Computed values

Within r²SCAN on HSE06 geometries, Ga_Mg–H_i in magnesium oxide (charge +1, spin 1/2, about C4v symmetry, nucleus: O with 1 H at 1.03 Å and 5 Mg at 1.93 to 2.18 Å, 1.03 Å from the atom with the most spin) (remark: this charge is never the stable one; in a test radical the isotropic part was over 25% off the all-electron value) is found to have an a_iso(¹⁷O) of -168 MHz and an axial component of the ¹⁷O hyperfine tensor, (A∥ − A_iso)/2 of -28.2 MHz.